Crystal, System, Theory, Result
zinc blende AlN with C on 4.17% of the anion sites and O on 4.17% of the anion sites, "relaxed lattice, Al48C2N44O2 simulation cell", r²SCAN+rVV10, effective CN of Al 4.0; average bond length l_av of Al 1.893 Å; effective CN of N 4.0; average bond length l_av of N 1.891 Å; effective CN of C 4.0; average bond length l_av of C 1.893 Å
"(Ga, La) co-doped layered hexagonal AlN with 16.7% Ga and 16.7% La on the cation sites, layers held flat", "relaxed lattice parameters and positions (zero stress), one Al32Ga8La8N48 SQS, no configurational averaging", r²SCAN+rVV10, effective CN of Al 4.0; average bond length l_av of Al 1.947 Å; effective CN of Ga 3.7; average bond length l_av of Ga 1.977 Å; effective CN of La 4.5; average bond length l_av of La 2.343 Å
B/Lu co-doped rocksalt AlN with 4.17% B and 4.17% Lu on the cation sites, "relaxed lattice parameters and positions (zero stress), one Al44B2Lu2N48 SQS, no configurational averaging", r²SCAN+rVV10, effective CN of Al 5.8; average bond length l_av of Al 2.023 Å; effective CN of Lu 6.0; average bond length l_av of Lu 2.186 Å; effective CN of B 3.0; average bond length l_av of B 1.492 Å
Al0.67Sc0.33N in the zinc blende structure with titanium occupying 8.33% of the cation sites and carbon 8.33% of the anion sites, "relaxed lattice parameters and positions (zero stress), one Al28Sc16Ti4C4N44 SQS, no configurational averaging", r²SCAN+rVV10, effective CN of Al 4.0; average bond length l_av of Al 1.922 Å; effective CN of Sc 4.0; average bond length l_av of Sc 2.081 Å; effective CN of Ti 4.0; average bond length l_av of Ti 1.961 Å
"O-doped layered hexagonal Al0.75Sc0.25N, held flat, with O on 6.25% of anion sites and 2.08% of cation sites vacant for compensation", "wz (0001) in-plane lattice, ε_∥ = 0%, 1 SQS, Al35Sc12N45O3", r²SCAN+rVV10, effective CN of Al 3.5; average bond length l_av of Al 1.845 Å; effective CN of Sc 4.4; average bond length l_av of Sc 2.035 Å; effective CN of N 3.6; average bond length l_av of N 1.883 Å
"Al0.67Sc0.33N with 16.7% cation-site Y doping in the layered-hexagonal (h-BN-type) phase, layers held planar", "wz (0001) in-plane lattice, ε_∥ = -1%, 1 SQS, Al24Sc16Y8N48", r²SCAN+rVV10, effective CN of Al 3.4; average bond length l_av of Al 1.870 Å; effective CN of Sc 4.3; average bond length l_av of Sc 2.076 Å; effective CN of Y 4.5; average bond length l_av of Y 2.207 Å
"wurtzite AlN alloyed with Ca and Sn at 25% and 25% of the cation sites, respectively", "relaxed lattice parameters and positions (zero stress), one Al24Ca12Sn12N48 SQS, no configurational averaging", r²SCAN+rVV10, effective CN of Al 3.9; average bond length l_av of Al 1.914 Å; effective CN of Ca 4.0; average bond length l_av of Ca 2.298 Å; effective CN of Sn 3.8; average bond length l_av of Sn 2.065 Å
Mg/W co-doped rocksalt AlN with 6.25% Mg and 2.08% W on the cation sites, "relaxed lattice parameters and positions (zero stress), one Al44Mg3WN48 SQS, no configurational averaging", r²SCAN+rVV10, effective CN of Al 5.9; average bond length l_av of Al 2.023 Å; effective CN of Mg 6.0; average bond length l_av of Mg 2.103 Å; effective CN of W 5.9; average bond length l_av of W 2.008 Å
"zb-Al0.67Sc0.33N:Zn,Ti with Zn on 8.33% and Ti on 8.33% of cation sites", "relaxed lattice parameters and positions (zero stress), one Al24Sc16Ti4Zn4N48 SQS, no configurational averaging", r²SCAN+rVV10, effective CN of Al 4.0; average bond length l_av of Al 1.911 Å; effective CN of Sc 3.9; average bond length l_av of Sc 2.072 Å; effective CN of Zn 3.9; average bond length l_av of Zn 2.049 Å